{"formula": "hydroxylated α-Al2O3(0001) surface with 15.3 bridging OH groups per nm²", "case": "band of the Al-O stretch of OH bonded to two Al (mixed with the bend of OH bonded to two Al; the lower in wavenumber of 2 such; one mode per cell) at the reacting site after the step O-H* + Hf(MeCp)2Me(OMe) → O-Hf(MeCp)2(OMe)* + CH4, 1.4 nm² per periodic cell", "xc": "r2SCAN+rVV10", "remark": "not checked against measurements; the product may have lower forms; less sure, as it couples to atoms that were held", "per-cell infrared absorption intensity for light polarized normal to the surface [km/mol]": 5.5}
{"formula": "amorphous InGaZnO4 surface model (OH coverage = 6.9 nm⁻²)", "case": "band of the bend of OH bonded to Ga (the lower in wavenumber of 2 such; one mode per cell) at the reacting site after the step O-H* + O-AlMe2* → (O)2AlMe* + CH4 (earlier: AlMe3 monomer binds at O-H and loses Me as CH4), 1.2 nm² per periodic cell", "xc": "rev-vdW-DF2", "remark": "not checked against measurements; one small patch, and a learned potential made the glass; the product may have lower forms", "per-cell infrared absorption intensity for light polarized normal to the surface [km/mol]": 6.1}
{"formula": "β-phase Si3N4 (0001) surface with areal densities of 6.0 NH2/nm² and 6.0 NH/nm²", "case": "band of the bend of NH bonded to two Si (one mode per cell) at the reacting site after the step N-H* + SiPh(OMe)3 → N-SiPh(OMe)2* + MeOH, 1.5 nm² per periodic cell", "xc": "DFT-PBEsol", "remark": "not checked against measurements; the product may have lower forms", "per-cell infrared absorption intensity for light polarized normal to the surface [km/mol]": 94}
{"formula": "amorphous SiO2 surface model (OH coverage = 4.1 nm⁻²)", "case": "band of the rock of CH2 bonded to two C (mixed with the rock of CH2 bonded to C and N; the higher in wavenumber of 2 such; 2 modes per cell) at the reacting site after the step O-H* + SiMe3(NC4H8) → O-SiMe2(NC4H8)* + CH4, 1.5 nm² per periodic cell", "xc": "r2SCAN+rVV10", "remark": "not checked against measurements; one small patch, and a learned potential made the glass; the product may have lower forms", "per-cell infrared absorption intensity for light polarized normal to the surface [km/mol]": 0.9}